{"compound": "a parallel bilayer of WS2 in AbA BcB stacking", "system": "at +2% biaxial strain, sites lettered from the bottom, anions in capitals", "method": "HSE06 on r2SCAN+rVV10 geometries", "remark": "not checked against measurements", "calculated bandgap energy [eV]": 1.38}